{"formula": "1 ML H(fcc)/Ru(0001)", "case": "F atom (bonded to Si; one of 2 alike) of intact adsorbed SiF2, 0.99 nm⁻² coverage", "xc": "RPBE ΔSCF on r²SCAN+rVV10 geometries", "remark": "not checked against measurements; a bond of the surface opens", "core-level F 1s binding-energy shift (relative to F bonded to Si in gaseous SiF2, after adding the adsorbate-free surface's work function) [eV]": -2.73}
{"formula": "hafnium zirconate", "sg": "Pc, monoclinic", "case": "complex formed by a substitutional carbon impurity at the oxygen site and a substitutional silicon impurity at the hafnium site, polar orthorhombic phase, Hf and Zr in alternate (001) planes, charge +1, spin 1/2, on the O site with 2 Hf and 1 Zr at a mean 2.11 Å, about C1 symmetry, nucleus: Zr with 7 O at 2.02 to 2.87 Å and 1 C at 2.45 Å, 2.45 Å from the atom with the most spin", "xc": "r²SCAN on HSE06 geometries", "remark": "the isotropic part is numerically unsure by about 3 MHz; the isotropic part lacks core polarization; in a test radical the isotropic part was over 25% off the all-electron value", "isotropic ⁹¹Zr hyperfine coupling a [MHz]": 16.2}
{"formula": "gaseous TiO(OH)2", "case": "name: dihydroxooxotitanium", "xc": "binary-encounter-Bethe (BEB) theory on G0W0 levels//ωB97X-D3(BJ)", "remark": "not checked against measurements", "total electron-impact ionization cross section at 12 eV [Å²]": 0.0245, "total electron-impact ionization cross section at 15 eV [Å²]": 1.06, "total electron-impact ionization cross section at 20 eV [Å²]": 2.96, "total electron-impact ionization cross section at 30 eV [Å²]": 5.66, "total electron-impact ionization cross section at 50 eV [Å²]": 8.23, "total electron-impact ionization cross section at 70 eV [Å²]": 9.14}
{"formula": "wurtzite AlN", "sg": "P63mc", "case": "Mn on Al's site, charge +2, spin 1, about C3v symmetry, nucleus: Al with 4 N at 1.86 to 2.00 Å, 3.1 Å from the atom with the most spin, mean of 3 alike", "xc": "r²SCAN on HSE06 geometries", "remark": "the isotropic part lacks core polarization", "isotropic ²⁷Al hyperfine coupling a [MHz]": 7.57, "axial ²⁷Al hyperfine coupling b (A∥ = a + 2b) [MHz]": 1.21}
{"formula": "Al2O3(0001) (α phase, hydroxylated, terminal OH: 5.1 nm⁻², bridging OH: 5.1 nm⁻²)", "case": "Si atom (in C3H9Si; bonded to 3 C, and to O of the surface) of the adsorbed product of the step O-H* + SiMe3(NMe2) → O-SiMe3* + HNMe2, 0.73 nm⁻² coverage", "xc": "PBEsol ΔSCF on r²SCAN+rVV10 geometries", "remark": "its lab check passed, but had no case like this; the product may have lower forms", "core-level Si 2p3/2 binding energy (from the vacuum level of the adsorbate-free surface, calibrated to one measured line) [eV]": 105.65}
{"formula": "initially bare GaN(10-10) after substitution of 1.0 N per nm², each by 3 F", "case": "0.99 nm² surface cell", "xc": "r²SCAN+rVV10", "mean Bader charge (added F bonded to 1 Ga) [e]": -0.74, "mean F-Ga bond length (added F bonded to 1 Ga) [Å]": 1.752}
{"formula": "otherwise H-passivated Ge(001)-2×1 surface", "case": "reaction SiH2Cl2(g) → SiH2Cl* + Cl* (dissociative adsorption; SiH2Cl goes to the P atom and Cl to the Ge atom) at the two atoms of one dimer (bare Ge and bare P), 2.56 nm² surface cell", "xc": "r²SCAN+rVV10", "length of the new Si-P bond in the product [Å]": 2.26, "length of the new Cl-Ge bond in the product [Å]": 2.47}
{"formula": "hydroxylated monoclinic HfO2(-111), with 2.3 terminal OH and 2.3 bridging OH per nm²", "case": "C atom (bonded to O and Cr; one of 5 alike) of intact adsorbed Cr(CO)6, coverage 0.76 per nm²", "xc": "HSE06 ΔSCF on r²SCAN+rVV10 geometries", "remark": "its lab check passed, but had no case like this; a bond of the surface opens; less sure, as electrons probably drifted into a level that the hole pulls down", "core-level C 1s binding energy (from the vacuum level of the adsorbate-free surface, calibrated to one measured line) [eV]": 292.29}
{"formula": "borophosphosilicate glass with three B and two P to 14 Si (modelled as Si28B6P4O75)", "case": "reaction B-O + H2S → B-SH + H-O of one molecule with one B-O bond, at one 1.36 Å bond picked as typical, with the attacked B bonded to 3 O, and the leaving O to 1 B and 1 Si at an angle of 137° to the bond", "xc": "r²SCAN+rVV10", "remark": "this method missed its lab check on reaction energies; the glass is a bond-switching model; the attacked bond doesn't fully break", "reaction energy (from the free gas and the empty glass, negative if favourable) [eV]": 0.90}
{"formula": "amorphous ternary oxide containing gallium and zinc in a mole ratio of 2 to 1", "case": "Ga atom (neighbours O at 1.83, 1.85, 1.96 and 1.99 Å; nearest metal Zn at 2.68 Å; 2.74 Å from the defect) at an O vacancy (charge +2; the missing O was bonded to 3 Ga; nearest metals Ga at 2.7 Å, Ga at 2.7 Å, Ga at 3.3 Å, Zn at 3.3 Å and Ga at 3.3 Å)", "xc": "r2SCAN", "remark": "such values missed their lab check; a learned potential made the glass", "quadrupole coupling C_Q of ⁷¹Ga [MHz]": 21.4, "field-gradient asymmetry η": 0.80}
{"formula": "amorphous In-Ga-Zn oxide (In:Ga:Zn = 1:3:6)", "case": "O atom (bonded to 3 Zn; 3.77 Å from the defect) at an O vacancy (charge 0; the missing O was bonded to 1 Ga and 3 Zn; nearest metals Ga at 1.6 Å, Zn at 1.6 Å, Zn at 2.1 Å, Zn at 2.4 Å and Ga at 3.4 Å)", "xc": "HSE06 on r²SCAN geometries", "remark": "such values missed their lab check; a learned potential made the glass", "quadrupole coupling C_Q of ¹⁷O [MHz]": 2.49}
{"formula": "clean GaAs(001)-β2(2×4)", "case": "neutral Ge atom on Ga's site, 2.55 nm² cell", "xc": "r²SCAN+rVV10", "remark": "this method missed its lab check", "segregation energy from the sixth atomic layer to the second atomic layer (a threefold site) (negative if favourable) [eV]": -0.67}
{"formula": "NH2/NH-terminated β-Si3N4(0001) (6.0 NH2 nm⁻², 6.0 NH nm⁻²)", "case": "band of the antisymmetric N-H stretch of NH2 bonded to Hf (one mode per cell) at the reacting site before the step N-Hf(NH2)(NMe2)2* + NH3 → N-Hf(NH2)2(NMe2)* + HNMe2 (earlier: Hf(NMe2)4 binds at N-H and loses NMe2 as HNMe2, then NH3 replaces the grafted group's NMe2 with NH2, releasing HNMe2), cell area 1.5 nm²", "xc": "rev-vdW-DF2", "remark": "not checked against measurements", "infrared intensity (per cell, field normal to the surface) [km/mol]": 0.5}
{"formula": "gas-phase abstraction Rh(EtCp)(cod) + CH3 → Rh(cyclo[C(CHCH3)CHCHCHCH])(cod) + CH4", "case": "cod: 1,5-cyclooctadiene", "xc": "transition-state theory with Eckart tunneling on PBE0-D3(BJ)//ωB97X-D3(BJ)", "remark": "not checked against measurements", "log10 of the rate constant in cm³ molecule⁻¹ s⁻¹ (100 °C, high-pressure limit)": -16.3, "log10 of the rate constant in cm³ molecule⁻¹ s⁻¹ (200 °C, high-pressure limit)": -15.7, "log10 of the rate constant in cm³ molecule⁻¹ s⁻¹ (300 °C, high-pressure limit)": -15.3, "log10 of the rate constant in cm³ molecule⁻¹ s⁻¹ (400 °C, high-pressure limit)": -15.0}
{"formula": "Ga2O3 in the amorphous phase", "case": "Ga atom (bonded to 6 O at 1.93 to 2.08 Å), defect-free, melt-quenched sample 8", "xc": "HSE06 on r²SCAN geometries", "remark": "such values missed their lab check; a learned potential made the glass", "quadrupole coupling C_Q of ⁷¹Ga [MHz]": -8.0}
{"formula": "hydroxylated wurtzite ZnO(0001) with a bridging OH density of 5.6 × 10¹⁴ cm⁻²", "case": "N atom (in C5H15N2Sn; bonded to 2 C and Sn, and to Zn of the surface) of the adsorbed product of the step O-H* + SnMe(NMe2)3 → O-SnMe(NMe2)2* + HNMe2, 0.92 nm⁻² coverage", "xc": "r²SCAN ΔSCF on r²SCAN+rVV10 geometries", "remark": "not checked against measurements; the slab has an unscreened polarization field; the product may have lower forms", "core-level N 1s binding-energy shift (relative to N bonded to 2 C and Sn in gaseous SnMe(NMe2)3) [eV]": -1.80, "initial-state part of the N 1s shift (relative to N bonded to 2 C and Sn in gaseous SnMe(NMe2)3) [eV]": -0.54, "final-state (screening) part of the N 1s shift (relative to N bonded to 2 C and Sn in gaseous SnMe(NMe2)3) [eV]": -1.26}
{"formula": "diffusion of the interstitial C in bulk CoSi2", "xc": "PBEsol", "remark": "the same calculation in r2SCAN missed its lab check; the defect's lowest form includes an antisite, and might come apart; some host atoms leave their sites in the lowest form", "migration barrier [eV]": 1.54}
{"formula": "α-cristobalite SiO2(101) with a single-silanol density of 4.9 nm⁻²", "case": "band of the O-H stretch of OH bonded to Si (one mode per cell) at the reacting site before the step O-SiMe3* + ZnEt2 → O-ZnEt* + SiMe3Et (earlier: SiMe3(NMe2) binds at O-H and loses NMe2 as HNMe2), cell area 1.6 nm²", "xc": "rev-vdW-DF2", "remark": "not checked against measurements", "infrared intensity (per cell, field normal to the surface) [km/mol]": 29}
{"formula": "Nb(110) + 6.5 S/nm² (adsorbed on the bare surface)", "case": "reaction 1/2 S2(g) → S(surface), 0.92 nm² surface cell", "xc": "rev-vdW-DF2//r²SCAN+rVV10", "remark": "r2SCAN+rVV10 missed its lab check", "mean reaction energy (from zero up to this coverage) [eV]": -3.86, "mean reaction energy (from 4.3 per nm² up to this coverage) [eV]": -3.29}
{"formula": "splitting of adsorbed H2 into 2 adsorbed hydrogen atoms on the molybdenum (321) surface bearing 2.4 acetylacetonate groups per square nanometer", "case": "1.67 nm² cell, acac: acetylacetonate", "xc": "optB88-vdW//rev-vdW-DF2", "remark": "not checked against measurements; it may split as it lands", "reaction energy (each species adsorbed separately) [eV]": -1.13}
{"formula": "reaction Co(tmeda)Cl2(g) + 5/3 Al(CH3)3(g) → CoAl(s) + 2/3 AlCl3(g) + 9/2 C2H4(g) + 2 HCN(g) + 11/2 H2(g)", "case": "tmeda: tetramethylethylenediamine", "xc": "r²SCAN+rVV10//rev-vdW-DF2", "remark": "this method missed its lab check, putting depositions too far uphill", "electronic reaction energy [eV]": 7.15, "reaction free energy with each gas at 1 bar (200 °C) [eV]": -0.53, "reaction free energy with each gas at 1 bar (300 °C) [eV]": -1.83, "reaction free energy with each gas at 1 bar (400 °C) [eV]": -3.14}
{"formula": "amorphous ternary oxide containing indium and gallium in a mole ratio of 1 to 5", "case": "O atom (neighbours Ga at 1.75 Å (which has 4 O), Ga at 1.76 Å (4 O); 1.56 Å from the defect) at an O vacancy (charge +2; the missing O was bonded to 2 Ga; nearest metals Ga at 2.7 Å, Ga at 2.7 Å, Ga at 2.9 Å, Ga at 2.9 Å and Ga at 3.4 Å)", "xc": "r²SCAN with a full core hole", "remark": "such values missed their lab check; a learned potential made the glass; includes a lasting rearrangement of the glass", "shift of the onset of the O K-edge absorption (relative to the same atom without the defect) [eV]": -1.52, "shift of the centroid of the O K-edge absorption (relative to the same atom without the defect) [eV]": -0.26}
{"formula": "pristine C54 TiSi2(001)", "case": "surface Ti atom (bonded to 8 Si, and to O of the adsorbate; 0.2 Å above the adsorbate-free surface's top heavy atom) beside intact adsorbed MoOCl4, 0.64 nm⁻² coverage", "xc": "r²SCAN ΔSCF on r²SCAN+rVV10 geometries", "remark": "its lab check passed, but had no case like this; the thin slab distorts; the surface is metastable, as it has a lower form; partly dissociated, with a bond stretched by over 18%; its calibration, in a metal, may not carry over; at best metastable, as a reacted form is lower", "core-level Ti 2p3/2 binding energy (from the Fermi level, calibrated to one measured line) [eV]": 454.12}
{"formula": "anatase TiO2:Dy (2 Dy replacing Ti, 1 O vacancy, 8-formula-unit cell)", "case": "lowest-energy configuration found, zero stress, space group P1, axes of the ideal anatase cell with a ≤ b", "xc": "r²SCAN+rVV10", "remark": "this method missed its lab check; the anatase cell is probably only metastable; the anatase cell may be better seen as another phase, as it has trigonal-prismatic sites; the anatase cell is partly reconstructed", "soft-mode share of the ionic permittivity along a": 0.14}